DFT results

Task: estimate the Boltzmann equation in r2SCAN result for ZrOSe (space group P2₁3).
Answer: relative coherence contribution to the lattice thermal conductivity at 300 K (BTE, r2SCAN) 2.00 %, max-to-min anisotropy ratio of the phonon thermal conductivity at 300 K from r²SCAN BTE calculations 1.00, lowest principal lattice thermal conductivity at 300 K from the phonon Boltzmann equation with r2SCAN force constants 8.09 W/mK, average phonon broadening relative to mode frequency at 300 K from the BTE with the r2SCAN functional 0.70 %, r2SCAN BTE lattice thermal conductivity at 300 K, averaged over x, y and z 8.09 W/mK and r2SCAN orientationally averaged lattice thermal conductivity κ_lat for 20 nm grains at 300 K 2.89 W/mK

Q: What does Boltzmann equation in r2SCAN+rVV10 give for NaGeSbO₅ (space group C2/c)?
A: The relative coherence contribution to the lattice thermal conductivity at 300 K (BTE, r2SCAN) is 13.12 %, the max-to-min anisotropy ratio of the phonon thermal conductivity at 300 K from r²SCAN BTE calculations is 1.60, the lowest principal lattice thermal conductivity at 300 K from the phonon Boltzmann equation with r2SCAN force constants is 2.85 W/mK, the average phonon broadening relative to mode frequency at 300 K from the BTE with the r2SCAN functional is 3.70 % and the isotropically averaged lattice contribution to the thermal conductivity at 300 K (vdW-corrected r2SCAN) is 3.56 W/mK.